Simulation summary

Q: What does DFT (r2SCAN) give for In2Mg (Cmcm)?
A: The unscreened plasma energy of the conduction electrons is 8.24 eV, the lowest of the three principal unscreened plasma energies is 7.34 eV, the lowest plasmon energy ħω_pl is 11.23 eV, the Q_LSP (−ε′/ε″) at 633 nm is 2.9, the opaque-surface solar absorptance α_sol is 10 % and the visible light transmittance of a 10 nm film is 15 %.

Q: What does DFT (r2SCAN) give for Rh5Zn2SnB2 (P4/mbm)?
A: The unscreened plasma energy of the conduction electrons is 2.78 eV, the lowest of the three principal unscreened plasma energies is 2.37 eV, the lowest plasmon energy ħω_pl is 16.30 eV, the opaque-surface solar absorptance α_sol is 46 %, the visible light transmittance of a 10 nm film is 25 % and the hyperbolic window width is 0.00 eV.

Q: What does DFT (r2SCAN) give for Al2GaRh5 (Pbam)?
A: The unscreened plasma energy of the conduction electrons is 2.85 eV, the lowest of the three principal unscreened plasma energies is 2.26 eV, the lowest plasmon energy ħω_pl is 19.96 eV, the Q_LSP (−ε′/ε″) at 633 nm is 0.06, the opaque-surface solar absorptance α_sol is 37 % and the visible light transmittance of a 10 nm film is 17 %.

Task: estimate the DFT (r2SCAN) result for Pd4RhMg5 (P4/mmm).
Answer: unscreened plasma energy of the conduction electrons 5.42 eV, lowest of the three principal unscreened plasma energies 4.93 eV, lowest plasmon energy ħω_pl 14.90 eV, Q_LSP (−ε′/ε″) at 633 nm 0.93, opaque-surface solar absorptance α_sol 29 % and visible light transmittance of a 10 nm film 36 %

Task: estimate the r²SCAN+U+rVV10 result for CdCu2Cs3Br9 (P-3m1).
Answer: unscreened plasma energy of the conduction electrons 1.62 eV, lowest of the three principal unscreened plasma energies 1.46 eV, lowest plasmon energy ħω_pl 1.44 eV, photon-energy span of the clear window above the plasmon 0.00 eV, opaque-surface solar absorptance α_sol 76 % and visible light transmittance of a 10 nm film 97 %

Task: estimate the DFT (r2SCAN) result for CoPd3Pt4 (I4/mmm).
Answer: unscreened plasma energy of the conduction electrons 5.80 eV, lowest of the three principal unscreened plasma energies 4.95 eV, Q_LSP (−ε′/ε″) at 633 nm 0.82, opaque-surface solar absorptance α_sol 25 %, visible light transmittance of a 10 nm film 18 % and hyperbolic window width 0.00 eV

Q: What does DFT (r2SCAN) give for TaW (Imma)?
A: The unscreened plasma energy of the conduction electrons is 6.64 eV, the lowest of the three principal unscreened plasma energies is 5.73 eV, the Q_LSP (−ε′/ε″) at 633 nm is 0.06, the opaque-surface solar absorptance α_sol is 37 %, the visible light transmittance of a 10 nm film is 22 % and the ⟨ε2^inter⟩ (800–2500 nm) is 33.

Q: What does DFT (r2SCAN) give for MoGe (P2_13)?
A: The unscreened plasma energy of the conduction electrons is 3.75 eV, the lowest plasmon energy ħω_pl is 21.53 eV, the opaque-surface solar absorptance α_sol is 47 %, the visible light transmittance of a 10 nm film is 22 % and the ⟨ε2^inter⟩ (800–2500 nm) is 34.

Task: estimate the DFT (r2SCAN) result for CoScGe (P4/nmm).
Answer: unscreened plasma energy of the conduction electrons 2.73 eV, lowest of the three principal unscreened plasma energies 2.60 eV, lowest plasmon energy ħω_pl 16.69 eV, opaque-surface solar absorptance α_sol 50 %, visible light transmittance of a 10 nm film 29 % and hyperbolic window width 0.00 eV

Task: estimate the DFT (r2SCAN) result for Y5Ir3 (P63/mcm).
Answer: unscreened plasma energy of the conduction electrons 2.15 eV, lowest of the three principal unscreened plasma energies 2.06 eV, lowest plasmon energy ħω_pl 11.66 eV, Q_LSP (−ε′/ε″) at 633 nm 0.25, opaque-surface solar absorptance α_sol 41 % and visible light transmittance of a 10 nm film 26 %

Q: What does DFT (r2SCAN) give for InNb4SiC2 (P-6m2)?
A: The unscreened plasma energy of the conduction electrons is 3.49 eV, the lowest of the three principal unscreened plasma energies is 2.30 eV, the lowest plasmon energy ħω_pl is 18.40 eV, the opaque-surface solar absorptance α_sol is 45 %, the visible light transmittance of a 10 nm film is 21 % and the hyperbolic window width is 0.00 eV.

Q: What does DFT (r2SCAN) give for Cu3Sc (Pm-3n)?
A: The unscreened plasma energy of the conduction electrons is 2.47 eV, the lowest plasmon energy ħω_pl is 12.40 eV, the threshold photon energy ħω_ib for interband absorption is 0.80 eV, the opaque-surface solar absorptance α_sol is 44 %, the visible light transmittance of a 10 nm film is 15 % and the ⟨ε2^inter⟩ (800–2500 nm) is 10.

Task: estimate the DFT (r2SCAN) result for Ga3Cu2Pd (Pmc2_1).
Answer: unscreened plasma energy of the conduction electrons 5.62 eV, lowest of the three principal unscreened plasma energies 4.46 eV, lowest plasmon energy ħω_pl 14.86 eV, Q_LSP (−ε′/ε″) at 633 nm 0.29, opaque-surface solar absorptance α_sol 31 % and visible light transmittance of a 10 nm film 19 %

Q: What does DFT (r2SCAN) give for NiTi4N2 (Cmcm)?
A: The unscreened plasma energy of the conduction electrons is 3.25 eV, the lowest of the three principal unscreened plasma energies is 2.19 eV, the lowest plasmon energy ħω_pl is 15.31 eV, the opaque-surface solar absorptance α_sol is 45 %, the visible light transmittance of a 10 nm film is 27 % and the hyperbolic window width is 0.00 eV.

Task: estimate the DFT (r2SCAN) result for ZnPt6Fe (P4/mmm).
Answer: unscreened plasma energy of the conduction electrons 5.65 eV, lowest of the three principal unscreened plasma energies 5.51 eV, Q_LSP (−ε′/ε″) at 633 nm 0.37, opaque-surface solar absorptance α_sol 32 %, visible light transmittance of a 10 nm film 14 % and hyperbolic window width 0.00 eV

Task: estimate the r²SCAN+rVV10 result for AgSb2TeSe3 (R-3m).
Answer: unscreened plasma energy of the conduction electrons 1.88 eV, lowest plasmon energy ħω_pl 15.36 eV, opaque-surface solar absorptance α_sol 59 %, visible light transmittance of a 10 nm film 24 %, hyperbolic window width 0.02 eV and ⟨ε2^inter⟩ (800–2500 nm) 3.8

Task: estimate the DFT (r2SCAN) result for Rh7Mg4Ge6 (Im-3m).
Answer: unscreened plasma energy of the conduction electrons 3.47 eV, lowest plasmon energy ħω_pl 18.17 eV, opaque-surface solar absorptance α_sol 45 %, visible light transmittance of a 10 nm film 22 % and ⟨ε2^inter⟩ (800–2500 nm) 29

Task: estimate the DFT (r2SCAN) result for GaNi6Zr (P4/mmm).
Answer: unscreened plasma energy of the conduction electrons 3.00 eV, lowest plasmon energy ħω_pl 15.32 eV, Q_LSP (−ε′/ε″) at 633 nm 0.25, opaque-surface solar absorptance α_sol 38 %, visible light transmittance of a 10 nm film 17 % and hyperbolic window width 0.00 eV

Q: What does DFT (r2SCAN) give for CeSmN2 (R-3m)?
A: The unscreened plasma energy of the conduction electrons is 2.35 eV, the lowest of the three principal unscreened plasma energies is 1.98 eV, the lowest plasmon energy ħω_pl is 12.80 eV, the opaque-surface solar absorptance α_sol is 66 %, the visible light transmittance of a 10 nm film is 57 % and the hyperbolic window width is 0.00 eV.

Task: estimate the DFT (r2SCAN) result for In8ZnMg2 (P4/mmm).
Answer: unscreened plasma energy of the conduction electrons 7.63 eV, lowest of the three principal unscreened plasma energies 7.30 eV, lowest plasmon energy ħω_pl 11.26 eV, Q_LSP (−ε′/ε″) at 633 nm 2.2, opaque-surface solar absorptance α_sol 12 % and visible light transmittance of a 10 nm film 14 %

Task: estimate the r²SCAN+U result for Ti2PuBaO6 (P4/mmm).
Answer: unscreened plasma energy of the conduction electrons 2.37 eV, lowest plasmon energy ħω_pl 1.22 eV, photon-energy span of the clear window above the plasmon 0.29 eV, opaque-surface solar absorptance α_sol 77 %, visible light transmittance of a 10 nm film 89 % and ⟨ε2^inter⟩ (800–2500 nm) 2.2

Q: What does DFT (r2SCAN) give for AuNi4Ho (F-43m)?
A: The unscreened plasma energy of the conduction electrons is 3.27 eV, the Q_LSP (−ε′/ε″) at 633 nm is 0.41, the opaque-surface solar absorptance α_sol is 36 %, the visible light transmittance of a 10 nm film is 22 % and the ⟨ε2^inter⟩ (800–2500 nm) is 48.

Q: What does DFT (r2SCAN) give for CoMnTi (Imma)?
A: The unscreened plasma energy of the conduction electrons is 3.39 eV, the lowest of the three principal unscreened plasma energies is 3.11 eV, the lowest plasmon energy ħω_pl is 9.38 eV, the Q_LSP (−ε′/ε″) at 633 nm is 0.02, the opaque-surface solar absorptance α_sol is 40 % and the visible light transmittance of a 10 nm film is 17 %.

Q: What does DFT (r2SCAN) give for ScMg2 (P6/mmm)?
A: The unscreened plasma energy of the conduction electrons is 4.54 eV, the lowest of the three principal unscreened plasma energies is 4.21 eV, the lowest plasmon energy ħω_pl is 3.03 eV, the photon-energy span of the clear window above the plasmon is 0.00 eV, the Q_LSP (−ε′/ε″) at 633 nm is 0.78 and the opaque-surface solar absorptance α_sol is 35 %.

Task: estimate the DFT (r2SCAN) result for GdRu2 (P63/mmc).
Answer: unscreened plasma energy of the conduction electrons 4.03 eV, lowest of the three principal unscreened plasma energies 3.74 eV, lowest plasmon energy ħω_pl 10.45 eV, Q_LSP (−ε′/ε″) at 633 nm 0.10, opaque-surface solar absorptance α_sol 35 % and visible light transmittance of a 10 nm film 14 %

Q: What does DFT (r2SCAN) give for Al5Ni (I4/mcm)?
A: The unscreened plasma energy of the conduction electrons is 4.56 eV, the lowest of the three principal unscreened plasma energies is 3.91 eV, the lowest plasmon energy ħω_pl is 16.46 eV, the Q_LSP (−ε′/ε″) at 633 nm is 0.09, the opaque-surface solar absorptance α_sol is 32 % and the visible light transmittance of a 10 nm film is 10 %.

Q: What does DFT (r2SCAN) give for Sn3AlBa2 (Cm)?
A: The unscreened plasma energy of the conduction electrons is 2.68 eV, the lowest of the three principal unscreened plasma energies is 2.38 eV, the lowest plasmon energy ħω_pl is 10.54 eV, the opaque-surface solar absorptance α_sol is 57 %, the visible light transmittance of a 10 nm film is 26 % and the hyperbolic window width is 0.00 eV.

Q: What does DFT (r2SCAN) give for Al2Ni5Sc (I4/mmm)?
A: The unscreened plasma energy of the conduction electrons is 3.46 eV, the lowest of the three principal unscreened plasma energies is 3.25 eV, the lowest plasmon energy ħω_pl is 16.72 eV, the opaque-surface solar absorptance α_sol is 42 %, the visible light transmittance of a 10 nm film is 19 % and the hyperbolic window width is 0.00 eV.

Task: estimate the DFT (r2SCAN) result for Zn4RhMg (Pmma).
Answer: unscreened plasma energy of the conduction electrons 5.54 eV, lowest of the three principal unscreened plasma energies 4.84 eV, lowest plasmon energy ħω_pl 13.18 eV, Q_LSP (−ε′/ε″) at 633 nm 0.53, opaque-surface solar absorptance α_sol 32 % and visible light transmittance of a 10 nm film 26 %

Task: estimate the DFT (r2SCAN) result for In2CuSc (Cmcm).
Answer: unscreened plasma energy of the conduction electrons 3.75 eV, lowest of the three principal unscreened plasma energies 3.32 eV, lowest plasmon energy ħω_pl 12.52 eV, opaque-surface solar absorptance α_sol 44 %, visible light transmittance of a 10 nm film 24 % and hyperbolic window width 0.00 eV

Q: What does DFT (r2SCAN) give for Sc4Pd2CuAg (R-3m)?
A: The unscreened plasma energy of the conduction electrons is 5.38 eV, the lowest plasmon energy ħω_pl is 11.99 eV, the Q_LSP (−ε′/ε″) at 633 nm is 0.69, the opaque-surface solar absorptance α_sol is 39 %, the visible light transmittance of a 10 nm film is 60 % and the hyperbolic window width is 0.00 eV.

Task: estimate the DFT (r2SCAN) result for Ba2Au2Zn3 (C2/m).
Answer: unscreened plasma energy of the conduction electrons 3.76 eV, lowest of the three principal unscreened plasma energies 3.00 eV, lowest plasmon energy ħω_pl 8.36 eV, Q_LSP (−ε′/ε″) at 633 nm 0.45, opaque-surface solar absorptance α_sol 38 % and visible light transmittance of a 10 nm film 29 %